Calculated properties

[HSE12s] MgYAu2 [Fm-3m, cubic]: DOS near E_F (about ±0.4 eV) = 0.476 states/eV per atom
[r2SCAN+D3(BJ)] YRh2PdGa4 [R-3m, rhombohedral], neutral gallium antisite on the palladium site, periodic cell with 32 atoms: DOS near E_F (about ±0.4 eV) = 0.422 states/eV per atom
[PBEsol] Ca3Au4Sn [R-3m], Cu substituting for Au (14-fold site), 1 in 16: DOS near E_F (about ±0.4 eV) = 0.397 states/eV per atom
[BEEF-vdW] MnRh2In [P4/mmm, tetragonal], lead substitutional on indium, -1% biaxial strain in the (001) plane, 1/8 doping: DOS near E_F (about ±0.4 eV) = 0.565 states/eV per atom, spin polarisation near the Fermi level = 59.62 %, net spin magnetic moment per cell = 35.45 μ_B, max. atomic spin moment m_s = 3.631 μ_B
[PBEsol+SOC] Mg3CdTe4 [Pm-3m]: DOS near E_F (about ±0.4 eV) = 0.264 states/eV per atom, polycrystalline shear modulus in the Voigt-Reuss-Hill approximation = 27.22 GPa, Young's modulus E in the Hill approximation = 69.42 GPa, Γ-point frequency of the computational cell's topmost phonon branch = 168.7 1/cm, ΔH_mix relative to CdTe (Fm-3m) and MgTe (Fm-3m) = 8.233 meV/atom, Voigt-Reuss-Hill Poisson ratio ν_VRH = 0.275
[HSE06] BaCaMg [I4mm, tetragonal], neutral magnesium monovacancy, periodic cell with 27 atoms: DOS near E_F (about ±0.4 eV) = 0.935 states/eV per atom
[HSE06] BaIrNiZn [R3m, rhombohedral], gallium substitutional on zinc, 1 out of 8: DOS near E_F (about ±0.4 eV) = 0.415 states/eV per atom
[optB88-vdW] Ti3CrTe8 [R-3m, rhombohedral]: DOS near E_F (about ±0.4 eV) = 0.460 states/eV per atom, spin polarisation near the Fermi level = 15.34 %, max. atomic spin moment m_s = 2.839 μ_B
[SG4] kotulskite (PdTe): DOS near E_F (about ±0.4 eV) = 0.508 states/eV per atom
[AM05] Y2IrNi3Ga4 [P-4m2]: DOS near E_F (about ±0.4 eV) = 0.611 states/eV per atom
[mBEEF] tetragonal Pt2Si, antimony substitutional on platinum, 1 out of 16: DOS near E_F (about ±0.4 eV) = 0.363 states/eV per atom
[PBEsol] Cu7In [Fm-3m, cubic], neutral copper monovacancy (next to 12 Cu), periodic cell with 32 atoms: DOS near E_F (about ±0.4 eV) = 0.288 states/eV per atom